| Formula | Space group | Case | Theory | Remark | Result |
|---|---|---|---|---|---|
| N2O → N2 + O (gas phase) | - | parent molecule: nitrous oxide | B2GP-PLYP-D3(BJ)//ωB97X-D3(BJ) | not checked against measurements | energy required to break the bond at T = 0 K 1.70 eV |
| intermediate in the aqueous cleavage of the Si-C bond of Si(OH)3-CH2SiH3 (a cluster model of SiC or SiCO) by HF | - | 2 further explicit waters, etchant at 1 mol/L, dissociative path; at this point: with the bond broken and nothing in its place | B3LYP-D4/C-PCM | - | silicon–carbon separation along the bond to the leaving group 3.771 angstrom |
| one Pt dopant at a first-layer Ru lattice site of the Ru(0001) slab | - | - | r2SCAN+rVV10 on rescaled rev-vdW-DF2 geometries | the same calculation in rev-vdW-DF2 missed its lab check on pure metals | Pt_Ru defect formation energy with chemical potentials from solid Pt and solid Ru -0.69 eV; solute segregation energy (zero at the corresponding site 4.2 Å deep, negative where this site is more stable) -0.60 eV |
| low-density amorphous InGaZnO4 (5.53 g/cm³) | - | O atom (bonded to 1 In, 1 Ga and 1 Zn; 3.41 Å from the defect) at interstitial H (charge -1; as a hydroxyl; nearest metals Ga at 2.3 Å, Zn at 2.6 Å, In at 2.8 Å, In at 2.8 Å and Zn at 2.9 Å) | r2SCAN meta-GGA | not checked against measurements; a learned potential made the glass; it may ionize in a larger cell; metals trap two of the electrons, and in HSE06 such forms are almost never as stable as charge +1; includes a lasting rearrangement of the glass; without the cell's charged background, about 0.2 eV higher per unit of positive charge; with the core hole its sign may differ | initial-state O 1s binding energy relative to the average for oxygen in the defect-free film 0.11 eV; initial-state O 1s core-level shift (CLS) from the same atom's binding energy in the pristine structure 0.36 eV |
| aqueous conversion of [YF2(OH)(H2O)4] (capped octahedral, singlet) to [YF2(OH)(H2O)3] (octahedral, singlet) | - | balanced by liquid water | r2SCAN-D4/SMD//B3LYP-D4 with no outer waters | not checked against measurements | standard Gibbs energy difference (products − reactants) at 25 °C -7.9 kJ mol⁻¹ |
| breaking of the I–Si bond of surface-bound SiI, giving I* and Si*, on Mo(110) predosed to 16.9 Si per nm² | - | 1.12 nm² cell | harmonic transition-state theory on RPBE//rev-vdW-DF2 | the surface itself rearranges; the barrier may be too high, as the path starts above the reactants' lowest state; the saddle has no imaginary mode on a rigid slab | 200 °C forward rate constant, log10(k/s⁻¹) 7.9; 300 °C forward rate constant, log10(k/s⁻¹) 8.8; 400 °C forward rate constant, log10(k/s⁻¹) 9.4 |
| W(110) (clean surface) | - | C atom (in C10H9ClHf; bonded to H, 2 C and Hf; one of 7 alike) of reacted HfCp2Cl2 (split into C10H9ClHf (on W), H (on W) and Cl (on W)), coverage 0.88 per nm² | r2SCAN ΔSCF on r2SCAN+rVV10 geometries | not checked against measurements; other products may be lower; a charge-transfer final state, so the main line may lie higher | core-level C 1s binding-energy shift (relative to C bonded to H, 2 C and Hf in gaseous HfCp2Cl2, after adding the adsorbate-free surface's work function) -0.59 eV; final-state (screening) part of the C 1s shift (relative to C bonded to H, 2 C and Hf in gaseous HfCp2Cl2, after adding the adsorbate-free surface's work function) -1.94 eV |
| amorphous Ga-Zn-O with Ga:Zn = 5:1 | - | Zn atom (bonded to 5 O at 1.96 to 2.26 Å), defect-free, quenched sample 1 | r2SCAN meta-GGA | such values missed their lab check; a learned potential made the glass | nuclear quadrupole coupling constant C_Q of ⁶⁷Zn 15.7 MHz; ηQ 0.32 |
| adsorbed Mn monomer on fully H-capped Si(111) (one H per topmost Si) | - | - | r2SCAN+rVV10 | the adatom is metastable, as it's lower once it enters or rearranges the surface | minimum adatom–H distance in the ground-state adsorption geometry 1.76 angstrom; had at the global-minimum site (zero at the clean surface's outermost atom) -0.18 angstrom; adatom local spin magnetic moment, magnitude, by Hirshfeld analysis at the energetically most favourable site 3.09 μ_B |
| isolated Ne⁰–Ba⁰ atom pair | - | lowest electronic state found, classical scattering by the repulsive part of the potential, by centre-of-mass energy | scalar-relativistic Hartree-Fock | not checked against measurements | diffusion cross-section Q⁽¹⁾ at E = 100 eV 3.64 Å²; diffusion cross-section Q⁽¹⁾ at E = 300 eV 2.16 Å²; diffusion cross-section Q⁽¹⁾ at E = 1000 eV 1.08 Å² |
| C on S's site in free-standing monolayer WS2 (2H) under 4% biaxial tension | - | - | HSE06 hybrid DFT | such values missed their lab check | (0/-) level relative to the valence band maximum 1.25 eV; (0/-) level's depth below the conduction band minimum 0.13 eV; (0/-1) charge transition level relative to the vacuum level -4.64 eV |
| α-AlF3 | R-3c | Mo on Al's site | r2SCAN meta-GGA | the spin is unsure | local magnetic moment on the Mo atom in charge state +1, within its PAW sphere 1.73 μ_B; local magnetic moment on the Mo atom in charge state 0, within its PAW sphere 2.64 μ_B; local magnetic moment on the Mo atom in charge state -1, within its PAW sphere 1.77 μ_B |
| surface reaction CHCHCHCC(ad) → CHCHCH(ad) + C2(ad) on Si-terminated MoSi2(10-11) (hexagonal phase) | - | - | harmonic transition-state theory on rev-vdW-DF2 | this method missed its lab check on barriers | 200 °C forward rate constant, log10(k/s⁻¹) -9.7; 300 °C forward rate constant, log10(k/s⁻¹) -5.7; 400 °C forward rate constant, log10(k/s⁻¹) -2.9; log10 of the reverse rate coefficient in s⁻¹ per surface site at 300 °C, for unit coverages of the reacting species -1.8 |
| (50-52) twin–matrix interface in TaN (structure type WC) | - | - | PBEsol + Landauer transport | the same calculation in r2SCAN missed its lab check on pure metals' clean boundaries; a lower structure may exist; sensitive to the cell, as the crystal has few channels | Sharvin-corrected specific resistance 109 fΩ m²; average reflection probability R 82.8 %; Landauer–Büttiker conductance per unit area 0.007595 ×10¹⁵ S/m² |
| β-Si3N4 | P63/m | C on N's site next to a vacancy of N, charge -1, spin 1/2, on the N site with 3 Si at a mean 1.73 Å and the N site with 3 Si at a mean 1.74 Å, about Cs symmetry, nucleus: Si with 2 N at 1.77 Å and 1 C at 1.78 Å, 3.0 Å from the atom with the most spin | r2SCAN on HSE06 geometries | the isotropic part lacks core polarization | isotropic ²⁹Si hyperfine parameter A_iso -267 MHz; axial component b of the ²⁹Si hyperfine tensor (A∥ = a + 2b) -14.2 MHz |
| polar orthorhombic (Pca21) Hf0.5Zr0.5O2 with Ca on 3.12% of the cation sites and compensating vacancies on 1.56% of the O sites | - | (001) film at +2% biaxial strain, one quasi-random Zr16Hf15CaO63 cell, uniform polarization reversal through the tetragonal structure | HSE06 on r2SCAN+rVV10 geometries | the tetragonal structure is no minimum here, so the path may pass by others | calculated E_gap (at the transition state) 5.4 eV |
| HfAl3 | No. 139 | Al-site Cl, the 2b Al site, D022 structure | r2SCAN + defect scattering theory | not checked against measurements | Δρ0,avg/c in the dilute limit 19.8 μΩ cm per at.%; a-axis residual resistivity per atomic percent in the dilute limit 14.5 μΩ cm per at.%; residual resistivity increase per at.% of defects along [001], dilute limit 30.3 μΩ cm per at.% |
| Os4LaSb12 | No. 204 | r2SCAN structure | LAK + Boltzmann transport with a constant mean free path | the same calculation in r2SCAN missed its lab check | apparent charge-carrier density from the modulus of the mean Hall constant at 295 K 0.255 ×10²² cm⁻³; Hall mobility per nm of mean free path at 295 K 6.50 cm2/V·s |
| PtCl2(CO)2–purge–Si2H6–purge sequence for thermal ALD of PtSi on the Si-terminated PtSi(011) substrate (lattice constants b < a < c) | - | doses: 10 Pa for 2 s then 100 Pa for 10 s, with 5 s purges | a mean-field microkinetic model on rev-vdW-DF2 (worse than guessing on published processes) | this model missed its lab check; growth from the precursor alone may be false; the model has no sink for the precursor's carbon, so any that stays limits growth; some by-products' volatility is assumed; saturation is unsure, as dense layers rebuild the surface; self-limited growth | net growth per cycle of platinum at a deposition temperature of 300 °C 9.6 atoms/nm²; net growth per cycle of silicon at a deposition temperature of 300 °C 9.6 atoms/nm² |
| gas-phase ligand exchange Rh(C2H4)2(acac) + Al(CH3)3 → Rh(C2H4)2(CH3) + Al(acac)(CH3)2 | - | acac: acetylacetonate | r2SCAN-D4 on a saddle from the learned potential OrbMol-v2 | not checked against measurements; DFT didn't confirm this saddle; a far lower saddle may exist | electronic energy of the transition structure in step 1 of the 2-step singlet mechanism referenced to the isolated reactants -66.5 kJ mol⁻¹ |
| clean monoclinic HfO2(-111) surface | - | one impact of a neutral 50 eV Ar atom, incident along the normal, aimed at a point 0.1 Å from the highest atom, which is O, on a line that passes 0.10 Å from O at the top and 1.82 Å from Hf 0.9 Å below the top, slab at 0 K | r2SCAN molecular dynamics | not checked against measurements; one trajectory, not a mean | number of the slab's bonds left broken (between the atoms that remain, after relaxing) 3; number of new bonds in the slab (between the atoms that remain, after relaxing) 4 |
| K single atom + V_Se(top) + V_Se(bottom), nearest pair, in free-standing 1T-HfSe2 monolayer | - | where it lands, in a periodic sheet of 46 atoms | HSE06+rVV10 on r2SCAN+rVV10 geometries | - | E_HOMO vs. vacuum level on the side with the atom -4.14 eV; lowest unoccupied eigenvalue aligned to the electrostatic vacuum potential on the atom's side -3.87 eV |
| corundum (Al2O3) | - | complex of an Al vacancy and Al-site Mg, charge -1, spin 1/2, about C1 symmetry, nucleus: O with 3 Al at 1.86 to 1.92 Å, with the most spin | r2SCAN on HSE06 geometries | the ground state is unsure | ¹⁷O quadrupolar coupling constant CQ -11.4 MHz; local spin population from Voronoi analysis 0.701 electrons |
| monolayer MoS2 capped with amorphous HfO2 | - | Hf atom (bonded to 6 O at 2.02 to 2.46 Å; 2.1 Å from the defect's centre; 2.0 Å into the amorphous HfO2 from the interface) at an O dangling bond (backed by one Hf) (charge -1; 2.0 Å into the amorphous HfO2 from the interface) in a stack | HSE06 ΔSCF on HSE06+D3(BJ) geometries | atoms' shifts narrowly missed their lab check; one small model of the interface; the frozen core made Hf's shifts 21% too large in test molecules | ΔEB(Hf 4f) referenced to the average line position inside the a-HfO2 layer without the defect -0.42 eV |